Computed values

* beta-Si3N4 (P63/m), Au at the Si position, charge +1, spin 1, about C1 symmetry, nucleus: Si with 4 N at 1.69 to 1.77 Å, 3.3 Å from the atom with the most spin: HSE06 integrated spin magnetization in the atom's Voronoi volume 0.009 electrons, site-projected net spin of s character (PAW sphere) -0.002 electrons, l = 1 component of the spin population in the atom's PAW sphere -0.003 electrons, d-orbital spin population in the atom's PAW sphere 0.009 electrons
* diamond cubic Si (Fd-3m), interstitial C, charge +1, spin 1/2, about C2v symmetry, nucleus: Si with 4 Si at 2.34 to 2.36 Å, 3.29 Å from the atom with the most spin, mean of 4 alike: PBEsol on HSE06 geometries (remark: another electronic state than HSE06's) integrated spin magnetization in the atom's Voronoi volume 0.023 electrons
* low quartz (SiO2), Zr at the Si position, charge -1, spin 1/2, about C2 symmetry, nucleus: Si with 4 O at 1.60 to 1.62 Å, 4.96 Å from the atom with the most spin, mean of 2 alike: r²SCAN on HSE06 geometries (remark: a lower, rearranged state exists) integrated spin magnetization in the atom's Voronoi volume 0.002 electrons
* 4H-SiC, vacancy-F pair (Va_Si–F_i), 4H polytype, charge 0, spin 3/2, on the hexagonal site of Si, about Cs symmetry, nucleus: F with 1 C at 1.44 Å, part of the defect, 2.45 Å from the atom with the most spin: HSE06 (remark: a state with opposed spins is lower; not HSE06's ground state) integrated spin magnetization in the atom's Voronoi volume 0.130 electrons, site-projected net spin of s character (PAW sphere) 0.011 electrons, l = 1 component of the spin population in the atom's PAW sphere 0.060 electrons